[r²SCAN+rVV10] monoclinic ZrTiTe4 (C2/m, #12): volume per atom = 29.1 Å³/atom
[r2SCAN meta-GGA] Hf4Zr5 (I4/mmm): volume per atom = 23.0 Å³/atom